r²SCAN gives rhombohedral VAu$_{3}$SSe$_{3}$ (R3m) (at the lattice parameters of Ag$_{3}$VSSe$_{3}$) a computed direct band gap of 0.779 eV.

TM gives Ta3Pd (Cmmm) a computed electronic band gap of 0.0 eV.

PBEsol predicts that hexagonal Al$_{3}$CoRu$_{2}$Ti$_{3}$ (P$\bar{6}$2m) has a computed electronic band gap of 0.0 eV.

PET-OMAD-S (machine-learned potential) gives tetragonal SnPbSe$_{2}$ (P4/mmm) (-0.8% (001) biaxial strain) a lowest zone-centre optic mode frequency (negative when imaginary) of -43.91 cm⁻¹.